DFT results

Zn₄MnTe₄Se (I-4); r²SCAN with spin–orbit coupling; mL(Mn) with spins along the c direction 0.024 Bohr magnetons; orbital magnetic moment of manganese with spins along the a axis 0.024 Bohr magnetons
Nb6FeRu (I4/mmm); r²SCAN with spin–orbit coupling; magnetocrystalline anisotropy constant -0.052 MJ/m³; anisotropy energy E_ani -0.043 meV per magnetic atom
Pt5SnP (P4/mmm); DFT (r2SCAN); lowest volume plasmon energy Ep 18.24 eV; spectral extent of optical hyperbolicity 0.00 eV
MgCo2Si (P4/mmm); r²SCAN with spin–orbit coupling; magnetocrystalline anisotropy constant 0.14 MJ/m³; anisotropy energy E_ani 0.020 meV per magnetic atom
MgCoMn₃O₈ (Cm); r²SCAN+U; opposite-spin valence band edge below the VBM 0.24 eV; energy separation between the spin-up and spin-down conduction band minima 0.74 eV
SrIrPdGa₂ (P4/nmm), 193Ir Mössbauer effect; DFT (r2SCAN); Ir quadrupole splitting 3.88 mm/s; Vzz at the Ir nucleus 25.2 ×10²¹ V/m²; EFG asymmetry parameter η at the Ir site 0.00
LuCrO₂ (P2/c); DFT (r2SCAN); antiferromagnetic transition temperature 273 K
SrCoZn (Imma); r²SCAN with spin–orbit coupling; orbital moment μL of Zn for b-axis magnetisation -0.004 Bohr magnetons; mL(Sr) with spins along the c direction -0.002 Bohr magnetons; mL(Co) with spins along the c direction 0.082 Bohr magnetons; mL(Zn) with spins along the c direction 0.000 Bohr magnetons
NaIrIn₃ (Cmmm), 193Ir Mössbauer effect; DFT (r2SCAN); Ir quadrupole splitting -1.38 mm/s; Vzz at the Ir nucleus -8.03 ×10²¹ V/m²; EFG asymmetry parameter η at the Ir site 0.86
Sc₂Fe₃Ir (P6₃/mmc), 193Ir Mössbauer effect; DFT (r2SCAN); Ir quadrupole splitting -3.00 mm/s; Vzz at the Ir nucleus -19.5 ×10²¹ V/m²; EFG asymmetry parameter η at the Ir site 0.00
CrMn₅ (Cmmm); r²SCAN with spin–orbit coupling; mL(Cr) with spins along the c direction -0.016 Bohr magnetons; orbital magnetic moment of chromium with spins along the a axis -0.017 Bohr magnetons
CuInW₂O₈ (C2/c), W_In; r²SCAN with HSE06 band edges; (2+/+) level relative to the valence band maximum 0.72 eV; (2+/+) level's depth below the conduction band minimum 0.97 eV; (+/0) level relative to the valence band maximum 1.08 eV; (+/0) level's depth below the conduction band minimum 0.60 eV
HgBr (I4/mmm); r²SCAN+rVV10; Vzz at the Hg nucleus -49.3 ×10²¹ V/m²; EFG asymmetry parameter η at the Hg site 0.00; magnitude of the Hg quadrupole coupling constant 461 MHz; frequency of the uppermost Hg NQR line 231 MHz
tetragonal BaTiO₃ (P4mm), Hf_Ba; DD-RSH-CAM (remark: further charges may be stable; By its imaginary polar vibration the perfect crystal would distort at 0 K, and these numbers are for the undistorted form); classical NMP hole-capture barrier (initial charge state +1) 1.10 eV; vertical emission energy for radiative hole capture by the +1 state 2.36 eV
Cs₂AgPdO₄ (Amm2); r²SCAN shifted to the HSE06 gap; refractive index at a wavelength of 589 nm 1.51
Pd₂CuAgAu₄ (P4/mmm), 197Au Mössbauer effect; DFT (r2SCAN); Au quadrupole splitting -0.24 mm/s; Vzz at the Au nucleus -2.21 ×10²¹ V/m²